CoSi$_{2}$ [Fm$\bar{3}$m, no. 225], suspended (110)-oriented film, 0.75 nm in thickness,, slab of 4 atomic layers, ordered O adlayer (5 atoms/nm²) on the top surface, 300 K, transport along [1$\bar{1}$0] / PBEsol on rescaled r²SCAN geometries (remark: not checked against measurements) / ballistic conductance normalised to width: 5.97 G₀/nm / Sharvin conductance per unit cross section G$_{Sh}$/A: 0.616 ×10¹⁵ S/m² / specific ballistic conductance (G/A) divided by its bulk value: 0.766 / conductivity relative to bulk at the same constant relaxation time: 0.527 / fraction of the adsorbate-free film's ballistic conductance along the same lattice direction: 0.818